Calculations on Pd at an interstitial site (Pd(i)) in zinc monoxide (at the lowest point of the migration energy curve) with HSE (remark: a rival form or path lies close; not checked against measurements) yield a relaxation volume of the defect with charge 0 of 19.2 Å3.
With rev-vdW-DF2, we obtain for OH on S's site in free-standing monolayer PdS2 (pentagonal) (remark: not checked against measurements) a formation energy when neutral (from O2 gas, H2 gas and α-S) of -0.34 eV.